ZrN (zirconium nitride) (Fm3̄m), molybdenum in an interstitial position / RPBE on r2SCAN geometries (remark: not checked against measurements) / dissolution energy of Mo, referenced to bulk Mo: 9.29 eV
amorphous SiOCN with 11 at.% H (Si₄₀O₄₀N₁₈C₁₀H₁₄ model), one Ar atom, at one cell's lowest site, centred 2.78 Å from the nearest atom of the undisturbed glass, closest contact Ar to H 2.78 Å / r2SCAN on r2SCAN+rVV10 geometries (remark: not checked against measurements; the glass is a bond-switching model) / dissolution energy (referenced to the free gas, negative if favorable): -0.08 eV
TiN (titanium nitride) (Fm3̄m), silicon-on-nitrogen substitution / RPBE on r2SCAN geometries (remark: not checked against measurements) / dissolution energy of Si with bulk Si and N₂ as reference states: 5.91 eV
carbon-doped oxide (SiCOH) with one CH3 for every three Si (amorphous Si₃₀C₁₀O₅₅H₃₀ model), one CO molecule, at one cell's lowest site, centred 3.27 Å from the nearest atom of the undisturbed glass, closest contact O to H 2.89 Å / PBE0-D3(BJ) on r2SCAN+rVV10 geometries (remark: not checked against measurements; the glass is a bond-switching model; a lower site may be missing) / dissolution energy (referenced to the free gas, negative if favorable): -0.32 eV
an extra Ti atom in amorphous Ti42C17N41, relaxed from the largest voids, mean over sites / DFT-r2SCAN (remark: not checked against measurements; a learned potential made the glass) / E_sol (ref. bulk Ti): -2.03 eV
hydrogenated amorphous silicon carbide (SiC:H) with 42% H (modelled as Si40C44H60), one Cl2 molecule, at one cell's lowest site, centred 2.67 Å from the nearest atom of the undisturbed glass, closest contact Cl to H 2.07 Å / PBE0-D3(BJ) on r2SCAN+rVV10 geometries (remark: not checked against measurements; the glass is a bond-switching model; for the intact gas, which may also react with the glass) / dissolution energy (referenced to the free gas, negative if favorable): -0.45 eV
Ti₂N (dititanium nitride) (P4₂/mnm), C trapped at a vacancy of Ti, C next to 6 Ti and 1 N, including the vacancy's formation, C taken from diamond, removed Ti referred to the pure element / r2SCAN+rVV10 on rescaled r2SCAN geometries (remark: not checked against measurements) / solution energy without ZPE correction: 3.24 eV
Al₃Sc (scandium trialuminide) (Pm3̄m), silicon-on-aluminum substitution, rich limits set by the pure elements or spontaneous vacancies, ignoring other compounds / RPBE on r2SCAN geometries (remark: not checked against measurements) / E_sol(Si), Al-rich, μ_Si = E_bulk(Si): 0.35 eV / E_sol(Si), Sc-rich, μ_Si = E_bulk(Si): -0.23 eV
RuAl (ruthenium aluminide) (Pm3̄m), copper-on-ruthenium substitution, rich limits set by the pure elements or spontaneous vacancies, ignoring other compounds / PBEsol on r2SCAN geometries (remark: not checked against measurements) / E_sol(Cu), Ru-rich, μ_Cu = E_bulk(Cu): 0.23 eV / E_sol(Cu), Al-rich, μ_Cu = E_bulk(Cu): -1.02 eV
fluorosilicate glass (SiOF) with 7% F (modelled as Si36F8O68), one HF molecule, at one cell's lowest site, centred 2.65 Å from the nearest atom of the undisturbed glass, closest contact H to O 1.71 Å / r2SCAN+rVV10 (remark: not checked against measurements; the glass is a bond-switching model) / dissolution energy (referenced to the free gas, negative if favorable): -0.51 eV / solution-energy zero-point correction ΔE_ZPE: 0.07 eV
NiSi (nickel monosilicide) (Pnma), tin-on-silicon substitution, rich limits set by the pure elements or spontaneous vacancies, ignoring other compounds / DFT-r2SCAN (remark: not checked against measurements) / E_sol(Sn), Ni-rich, μ_Sn = E_bulk(Sn): 0.34 eV / E_sol(Sn), Si-rich, μ_Sn = E_bulk(Sn): 1.29 eV
an extra K atom in amorphous SiBCN with 8% H, charge +1, Fermi level at mid-gap, mean over cells' lowest sites / PBEsol on r2SCAN geometries (remark: not checked against measurements; the glass is a bond-switching model; the guest binds to a flaw of the glass in some cells; the glass settled further in some cells) / E_sol (ref. bulk K): -1.63 eV / E_sol (ref. free K atom): -2.55 eV
additional Bi atom in F-doped silica glass (SiOF) with 7% F, charge +3, Fermi level at mid-gap, mean over cells' lowest sites / HSE06 on r2SCAN geometries (remark: not checked against measurements; the glass is a bond-switching model) / E_sol (ref. free Bi atom): 4.75 eV
HfSiO₄ in non-crystalline form, one H2O molecule, at one cell's lowest site, centred 2.01 Å from the nearest atom of the undisturbed glass, closest contact H to O 1.41 Å / PBE0-D3(BJ) on r2SCAN+rVV10 geometries (remark: not checked against measurements; a learned potential made the glass; bonds of the glass change; for the intact gas, which may also react with the glass) / dissolution energy (referenced to the free gas, negative if favorable): -1.31 eV
WC (tungsten carbide) (P6̄m2), magnesium-on-tungsten substitution / optB86b-vdW on r2SCAN geometries (remark: not checked against measurements; may not be converged with the cell's size) / Mg impurity formation energy, referenced to bulk Mg and bulk W: 4.00 eV
interstitial Mg in a-SiN:H with 20 at.% H, charge 0, mean over cells' lowest sites / PBEsol on r2SCAN geometries (remark: not checked against measurements; the glass is a bond-switching model; the guest binds to a flaw of the glass in some cells) / E_sol (ref. bulk Mg): -0.74 eV / E_sol (ref. free Mg atom): -2.46 eV
OSG (SiCOH) with two methyl groups per three Si atoms (modeled as Si₂₇C₁₈O₄₅H₅₄), one N2 molecule, at one cell's lowest site, centred 3.1 Å from the nearest atom of the undisturbed glass, closest contact N to H 2.91 Å / r2SCAN+rVV10 (remark: not checked against measurements; the glass is a bond-switching model) / dissolution energy (referenced to the free gas, negative if favorable): -0.19 eV / solution-energy zero-point correction ΔE_ZPE: 0.01 eV
CoSi₂ (cobalt disilicide) (Fm3̄m), tin-on-silicon substitution, rich limits set by the pure elements or spontaneous vacancies, ignoring other compounds / DFT-r2SCAN (remark: not checked against measurements) / E_sol(Sn), Co-rich, μ_Sn = E_bulk(Sn): 1.12 eV / E_sol(Sn), Si-rich, μ_Sn = E_bulk(Sn): 1.73 eV
Nb (niobium) (Im3̄m), H trapped at a vacancy, H next to 5 Nb, including the vacancy's formation, H taken from H2 gas / PBEsol on rescaled r2SCAN geometries (remark: not checked against measurements) / solution energy without ZPE correction: 2.01 eV / ZPE-corrected solution energy (ZPE from r2SCAN): 2.03 eV
amorphous SiN:H network in which H makes up 20% of the atoms (Si₄₄N₆₂H₂₆ cell), one Kr atom, at one cell's lowest site, centred 2.15 Å from the nearest atom of the undisturbed glass, closest contact Kr to H 2.34 Å / r2SCAN+rVV10 (remark: not checked against measurements; the glass is a bond-switching model) / dissolution energy (referenced to the free gas, negative if favorable): 0.73 eV / solution-energy zero-point correction ΔE_ZPE: 0.02 eV
Ta2AlC (P63/mmc), Cu on Al's site / DFT-r2SCAN (remark: not checked against measurements) / Cu impurity formation energy, referenced to bulk Cu and bulk Al: 0.98 eV
AlOs (Pm3̄m), H trapped at a vacancy of Os, H next to 1 Os and 4 Al, including the vacancy's formation, H taken from H2 gas, removed Os referred to the pure element / r2SCAN+rVV10 on rescaled r2SCAN geometries (remark: not checked against measurements) / solution energy without ZPE correction: 1.36 eV / ZPE-corrected solution energy (ZPE from r2SCAN): 1.42 eV
an extra Al atom in amorphous SiO2, charge +1, Fermi level at mid-gap, mean over cells' lowest sites / DD-PBE0 on r2SCAN geometries (remark: not checked against measurements; a learned potential made the glass) / E_sol (ref. free Al atom): -3.33 eV
Mo₂N (dimolybdenum nitride) (I4₁/amd), cobalt-on-nitrogen substitution / PBEsol on r2SCAN geometries (remark: not checked against measurements; the host's order may not be its lowest; the perfect host can distort, which makes this less sure) / dissolution energy of Co with bulk Co and N₂ as reference states: 4.22 eV
Cu (Fm-3m), interstitial He, most stable site, He taken from He gas / PBEsol on rescaled r2SCAN geometries (remark: not checked against measurements) / solution energy without ZPE correction: 4.17 eV / ZPE-corrected solution energy (ZPE from r2SCAN): 4.26 eV
an extra Mo atom in amorphous Ta2O5, charge +6, Fermi level at mid-gap, mean over cells' lowest sites / DFT-r2SCAN (remark: not checked against measurements; a learned potential made the glass) / E_sol (ref. bulk Mo): -1.72 eV / E_sol (ref. free Mo atom): -7.33 eV
amorphous SiO₂ with one OH group per six Si atoms (Si₃₆O₇₅H₆ model), one triplet O2 molecule, at one cell's lowest site, centred 3.2 Å from the nearest atom of the undisturbed glass, closest contact O to O 3.13 Å / PBE0-D3(BJ) on r2SCAN+rVV10 geometries (remark: not checked against measurements; the glass is a bond-switching model; the search can miss sites where the gas takes an electron or reacts) / dissolution energy (referenced to the free gas, negative if favorable): -0.25 eV
Ti₂CN (I4₁/amd), cobalt in an interstitial position, an ordered alloy / RPBE on r2SCAN geometries (remark: not checked against measurements) / dissolution energy of Co, referenced to bulk Co: 5.22 eV
added Al atom in a-Si:H (H content 10 at.%), charge +1, Fermi level at mid-gap, mean over cells' lowest sites / DD-PBE0 on r2SCAN geometries (remark: not checked against measurements; a learned potential made the glass; the glass settled further in some cells) / E_sol (ref. free Al atom): -3.41 eV
Ta₂N (ditantalum nitride) (P3̄1m), nickel-on-nitrogen substitution, the lowest of the inequivalent sites, rich limits set by the pure elements or spontaneous vacancies, ignoring other compounds / DFT-r2SCAN (remark: not checked against measurements) / E_sol(Ni), Ta-rich, μ_Ni = E_bulk(Ni): 2.40 eV / E_sol(Ni), N-rich, μ_Ni = E_bulk(Ni): 5.49 eV
Zn_i in amorphous Ta₂O₅, charge +2, Fermi level at mid-gap, mean over cells' lowest sites / HSE06 on r2SCAN geometries (remark: not checked against measurements; a learned potential made the glass) / E_sol (ref. free Zn atom): -3.33 eV
NiAl (nickel monoaluminide) (Pm3̄m), germanium-on-nickel substitution, rich limits set by the pure elements or spontaneous vacancies, ignoring other compounds / DFT-r2SCAN (remark: not checked against measurements) / E_sol(Ge), Ni-rich, μ_Ge = E_bulk(Ge): 2.52 eV / E_sol(Ge), Al-rich, μ_Ge = E_bulk(Ge): 1.47 eV